Simulation summary

LiRh3 (Imm2)
functional: PBEsol + Boltzmann transport
remark: the same calculation in r2SCAN missed its lab check
electron mean free path at 295 K, as ρλ over the phonon-limited resistivity (along a): 6.16 nm
electron mean free path at 295 K, as ρλ over the phonon-limited resistivity (along b): 5.07 nm
electron mean free path at 295 K, as ρλ over the phonon-limited resistivity (along c): 5.79 nm
current-weighted electron mean free path at 295 K (along a): 6.95 nm
current-weighted electron mean free path at 295 K (along b): 5.70 nm
current-weighted electron mean free path at 295 K (along c): 6.38 nm